## Sn2PbSeTe2 (P2_1/m, No. 11)
PET-OMat-S (machine-learned potential) results
bulk modulus B0: 39 GPa

## AlBN2 (R3m), at 2.5 GPa
DFT (PBEsol) results
lattice parameter a: 2.837 Å
lattice parameter c: 13.98 Å
calculated density: 3.366 g cm⁻³
average nearest-neighbor distance ⟨dNN⟩: 1.638 Å
minimum first-shell distance around N: 1.516 Å
distance from nitrogen to the furthest atom in its first coordination sphere: 1.875 Å